Computed values

Within r²SCAN, BaCuSi2O6 (Cmcm) is found to have a magnetic moment per atom of 0.00 μB/atom. iron diboride (FeB2) (No. 59) was studied in r²SCAN, where its magnetic moment per atom equals 0.00 μB/atom. indium antimonate (InSbO4) (No. 14) was studied in GGA-PBE, where its magnetic moment per atom equals 0.00 μB/atom. Within r²SCAN+rVV10, SbNS2F6 (No. 12) is found to have a magnetic moment per atom of 0.00 μB/atom. Within GGA-PBE, Ta5C3S4 (No. 156) is found to have a magnetic moment per atom of 0.00 μB/atom. CePt2Si2 (No. 129) was studied in r²SCAN, where its magnetic moment per atom equals 0.00 μB/atom. SrPbP2S6 (P21) was studied in r²SCAN+rVV10, where its magnetic moment per atom equals 0.00 μB/atom. Within r²SCAN, erbium oxyselenide (Er2O2Se) (No. 164) (remark: 4f moments left out) is found to have a magnetic moment per atom of 0.00 μB/atom. Within HSEsol, CdB2Te4 (I-4) is found to have a magnetic moment per atom of 0.00 μB/atom. Within r²SCAN, Cs7NaSi8 (No. 205) is found to have a magnetic moment per atom of 0.00 μB/atom. cobalt arsenide sulfide (CoAsS) (No. 31) was studied in GGA-PBE, where its magnetic moment per atom equals 0.00 μB/atom. YB (No. 166) was studied in GGA-PBE, where its magnetic moment per atom equals 0.00 μB/atom.